| Formula | Symmetry | Functional | Result |
|---|---|---|---|
| tetragonal Ga2GeSe | I-42d, #122 | DFT (PBEsol) | volumetric mass density 5.12 g/cm^3; energy relative to competing phases 13 meV/atom |
| monoclinic Sc2FeSi2 | C2/m, #12 | DFT (r2SCAN) | total magnetic moment per atom 0.00 Bohr magnetons per atom |